First-principles data

Crystal; Symmetry; System; Functional; Remark; Result
interstitial O near the interface of HfO2/SiO2 on Si(001); -; 0.8 Å into the Si from interface 1, the upper (001) face of Si against SiO2, bonded to 2 Si at charge 0, bonded to 2 Si at charge -2; TASK; "one site in one model; shallow levels aren't counted; the defect moves or rebonds away from this site; its depth differs with its charge"; "equilibrium charge state at E_F = E_VBM of Si 0.00 e; q(E_F = E_C), Si -2 e"
amorphous In-Ga-Zn oxide (In:Ga:Zn = 3:1:1); -; "In atom (bonded to 5 O; to 6 O without the defect; 2.47 Å from the defect) at an O vacancy (charge +2; the missing O was bonded to 3 In and 1 Zn; nearest metals In at 2.5 Å, In at 2.6 Å, Zn at 2.7 Å, In at 2.9 Å and In at 3.4 Å)"; LAK on r2SCAN geometries; "such values missed their lab check, which had only other elements; a learned potential made the glass"; ¹¹⁵In quadrupole coupling C_Q (eQV_zz/h) 194 MHz
hydrogen-passivated Si(100)-2×1 surface with a single H on every dimer atom; -; adsorbed product of the step Si-H* + MnCp2 → Si-Mn(C5H5)* + CpH, adsorbed at an areal density of 0.85/nm²; r2SCAN on r2SCAN+rVV10 geometries; the product may have lower forms; adsorbate-induced vacuum level shift relative to the adsorbate-free surface -0.52 eV
α-cristobalite SiO2(101) at a hydroxyl coverage of 4.9 nm⁻² (one OH per silanol Si); -; "reaction O-Sn(NMe2)2(OH)* + H2O → O-Sn(NMe2)(OH)2* + HNMe2 (co-reactant's ligand exchange; following O-H* + Sn(NMe2)4 → O-Sn(NMe2)3* + HNMe2 and then O-Sn(NMe2)3* + H2O → O-Sn(NMe2)2(OH)* + HNMe2; the grafted Sn is bonded to one O of the surface), computational cell spanning 1.63 nm^2"; HSE06-D3(BJ)//r2SCAN+rVV10; r2SCAN+rVV10 missed its lab check on barriers; "activation energy from the adsorbed state 0.44 eV; transition state energy E_TS referenced to the non-interacting reactants -0.35 eV; reverse barrier from the adsorbed products 0.95 eV; effective activation barrier E_eff (maximum height of any state above any preceding state, desorption included) 1.13 eV"
a-GaZnO (Ga:Zn = 2:1); -; "O atom (neighbours Ga at 1.86 Å (which has 4 O), Zn at 2.01 Å (4 O), Zn at 2.06 Å (4 O), Zn at 2.15 Å (4 O); 2.42 Å from the defect) at an O vacancy (charge +2; the missing O was bonded to 2 Ga and 1 Zn; nearest metals Zn at 1.9 Å, Ga at 2.5 Å, Ga at 2.8 Å, Ga at 2.8 Å and Ga at 3.2 Å), broadened by 1 eV, energy scale aligned to the experimental peak of ZnO"; LAK with a full core hole on r2SCAN geometries; "such values missed their lab check; a learned potential made the glass"; "oxygen K-edge photoabsorption onset (defined by σ reaching 0.25 Mb) 532.43 eV; normalized first moment of the O K-edge XAS spectrum over 528–548 eV 538.33 eV; energy of the 1st of 3 peaks in the oxygen K-edge X-ray absorption spectrum 533.8 eV; O K-edge absorption peak energy (2nd of 3 peaks) 536.6 eV; energy of the 3rd of 3 absorption maxima at the oxygen K edge 540.8 eV"
a single Pd adatom on Cu(100); -; -; transition-state theory on r2SCAN+rVV10; "this method missed its lab check on barriers; the prefactor is assumed, and may be tenfold off"; "k_ex per path, adatom ↔ surface atom (T = 25 °C) 0.00026 s⁻¹; k_ex per path, adatom ↔ surface atom (T = 100 °C) 0.44 s⁻¹; k_ex per path, adatom ↔ surface atom (T = 250 °C) 2100 s⁻¹; k_ex per path, adatom ↔ surface atom (T = 400 °C) 230000 s⁻¹"
fluorinated wurtzite ZnO(10-10), with 11.9 F per nm²; -; "surface Zn atom (bonded to 2 F and O, and to F of the adsorbate; 1.2 Å below the adsorbate-free surface's top heavy atom; one of 2 alike) beside reacted ClF3 (split into ClF2 (on O and Zn) and F (on Zn)), coverage 0.75 per nm²"; r2SCAN on r2SCAN+rVV10 geometries; "the surface is metastable, as it has a lower form; other products may be lower"; "ground-state partial charge on Zn from Bader analysis 1.42 e; Bader charge of Zn with the core hole (hole charge included) 2.03 e; range of initial-state Zn 2p3/2 core-level shifts among like atoms (max − min) 0.13 eV"
ordered Hf0.5Zr0.5O2; Pc, #7; Ga dopant on a Hf site next to a Si dopant on a Hf site (GaHf–SiHf), ordered alloy, lowest-energy configuration for each charge state; r²SCAN; not checked against measurements; "V_rel (q = -1, E_F = VBM) 3.5 Å3; Ω_rel for q = -1 with E_F at the conduction-band minimum 1.4 Å3; change in formation energy per unit tensile biaxial strain in the (001) plane for charge state -1 with the Fermi level at the valence band maximum -134 meV/%; slope of defect formation energy vs. tensile strain, uniaxial stress along [100], charge -1, Fermi level at the valence band edge -89 meV/%"